Computed values

Q: What does r2SCAN+rVV10 give for the etch reaction NiO(s) + 2 HCl(g) + 2 CO(g) → NiCl2(CO)2(g) + H2O(g) of NiO(s) (Fm-3m)?
A: The ΔE_rxn per atom removed (overall reaction) is -0.93 eV.

Task: estimate the r2SCAN+rVV10 result for the reaction Al* + 3 F* + 3 CH4(g) → Al vacancy + Al(CH3)3(g) + 3 HF(g) at a top Al atom (originally bonded to 6 F) on α-AlF3(01-12) at its sixfold site (1.92 nm² cell) (remark: this method missed its lab check on which materials etch).
Answer: ΔE_rxn per atom removed (overall reaction) 11.73 eV

Task: estimate the ωB97M-V//r2SCAN+rVV10 result for the reaction Hf* + 4 F* + 2 Si(CH3)3(OCH3)(g) → HfF2(OCH3)2(g) + 2 SiF(CH3)3(g) at the added Hf atom (originally bonded to 6 F) on HfF4(100) slab with one more HfF4 unit (surface area of 1.52 nm² per cell) (remark: r2SCAN+rVV10 missed its lab check on which materials etch).
Answer: ΔE_rxn per atom removed (overall reaction) 1.88 eV

Task: estimate the r2SCAN+rVV10 result for the reaction Hf* + 4 F* + 3 HCOOH(g) → Hf vacancy + HfF(HCOO)3(g) + 3 HF(g) at a top Hf atom (originally bonded to 6 F) on amorphous-phase HfOF2 (surface area of 1.39 nm² per cell) (remark: this method missed its lab check on which materials etch; one site of one small amorphous model).
Answer: ΔE_rxn per atom removed (overall reaction) 3.33 eV

Task: estimate the rev-vdW-DF2//r2SCAN+rVV10 result for the reaction In* + 3 F* + CH3CN(g) → In vacancy + InF3(CH3CN)(g) at a top In atom (originally bonded to 6 F) on InF3(01-12) slab (surface area of 1.17 nm² per cell) (remark: not checked against measurements).
Answer: ΔE_rxn per atom removed (overall reaction) 3.26 eV

Q: What does RPBE//r2SCAN+rVV10 give for the reaction Pd* + 2 Cl* + CF3COOH(g) → Pd vacancy + PdCl(CF3COO)(g) + HCl(g) at a top Pd atom (originally bonded to 4 Cl) on α-PdCl2(110) slab (surface area of 1.55 nm² per cell) (remark: r2SCAN+rVV10 missed its lab check on which materials etch)?
A: The ΔE_rxn per atom removed (overall reaction) is 2.62 eV.

Task: estimate the rev-vdW-DF2//r2SCAN+rVV10 result for the reaction In* + 3 F* + 2 Si(CH3)3(OCH3)(g) → In vacancy + InF(OCH3)2(g) + 2 SiF(CH3)3(g) at a top In atom (originally bonded to 3 O and 3 F) on fluorinated bixbyite In2O3(111), with 3.4 F per nm² (1.78 nm² cell) (remark: r2SCAN+rVV10 missed its lab check on which materials etch).
Answer: ΔE_rxn per atom removed (overall reaction) 5.06 eV

Q: What does RPBE//r2SCAN+rVV10 give for the reaction Co* + 2 Cl* + DME(g) → CoCl2(DME)(g) (DME = 1,2-dimethoxyethane) at the added Co atom (originally bonded to 4 Cl) on CoCl2(10-14) with one added CoCl2 unit (1.49 nm² cell) (remark: not checked against measurements; its electronic state is in doubt)?
A: The ΔE_rxn per atom removed (overall reaction) is -0.32 eV.

Q: What does RPBE//r2SCAN+rVV10 give for the reaction Zn* + 2 F* + iPrOH(g) → Zn vacancy + ZnF(OiPr)(g) + HF(g) at a top Zn atom (originally bonded to 5 F) on ZnF2(110) slab (surface area of 1.65 nm² per cell) (remark: r2SCAN+rVV10 missed its lab check on which materials etch)?
A: The ΔE_rxn per atom removed (overall reaction) is 2.19 eV.

Task: estimate the RPBE//r2SCAN+rVV10 result for the etch reaction CdF2(s) + 2 Hacac(g) → Cd(acac)2(g) + 2 HF(g) of bulk CdF2 (Fm-3m) (remark: only r2SCAN+rVV10 has a lab check's verdict).
Answer: ΔE_rxn per atom removed (overall reaction) 1.18 eV

Task: estimate the rev-vdW-DF2//r2SCAN+rVV10 result for the etch reaction GaF3(s) + 3 Htfac(g) → Ga(tfac)3(g) + 3 HF(g) (tfac = trifluoroacetylacetonate) of bulk GaF3 (R-3c) (remark: only r2SCAN+rVV10 has a lab check's verdict).
Answer: ΔE_rxn per atom removed (overall reaction) 1.20 eV

Q: What does RPBE//r2SCAN+rVV10 give for the etch reaction 1/2 Ga2O3(s) + 3 HCl(g) + 2 PEt3(g) → GaCl3(PEt3)2(g) + 1.5 H2O(g) of Ga2O3(s) (C2/m) (remark: only r2SCAN+rVV10 has a lab check's verdict)?
A: The ΔE_rxn per atom removed (overall reaction) is -2.08 eV.

Q: What does ωB97M-V//r2SCAN+rVV10 give for the reaction Sc* + 3 F* + 3 CH3OH(g) → Sc vacancy + Sc(OCH3)3(g) + 3 HF(g) at a top Sc atom (originally bonded to 6 F) on ScF3(100) surface at a six-coordinate site (surface area of 1.62 nm² per cell) (remark: r2SCAN+rVV10 missed its lab check on which materials etch; includes a rearrangement of the surface; the vacancy's form may be peculiar to r2SCAN+rVV10)?
A: The ΔE_rxn per atom removed (overall reaction) is 6.18 eV.

Task: estimate the HSE06-D3(BJ)//r2SCAN+rVV10 result for the reaction Zr* + 4 F* + 2 NMe3(g) → Zr vacancy + ZrF4(NMe3)2(g) at a top Zr atom (originally bonded to 6 F) on β-ZrF4 (100) surface (surface area of 1.54 nm² per cell) (remark: not checked against measurements).
Answer: ΔE_rxn per atom removed (overall reaction) 1.14 eV

Q: What does RPBE//r2SCAN+rVV10 give for the reaction Sr* + 2 F* + CF3COOH(g) → Sr vacancy + SrF(CF3COO)(g) + HF(g) at a top Sr atom (originally bonded to 7 F) on SrF2(111) slab (surface area of 1.29 nm² per cell) (remark: r2SCAN+rVV10 missed its lab check on which materials etch)?
A: The ΔE_rxn per atom removed (overall reaction) is 4.60 eV.

Q: What does HSE06-D3(BJ)//r2SCAN+rVV10 give for the reaction Al* + 3 F* + 3 iPrOH(g) → Al vacancy + Al(OiPr)3(g) + 3 HF(g) at a top Al atom (originally bonded to 3 F and 3 O) on F-terminated α-Al2O3(0001) (10.2 F/nm²) (reconstructed surface, 1.37 nm² cell) (remark: r2SCAN+rVV10 missed its lab check on which materials etch; the surface has many rebuilt forms, and lower ones may exist)?
A: The ΔE_rxn per atom removed (overall reaction) is 5.95 eV.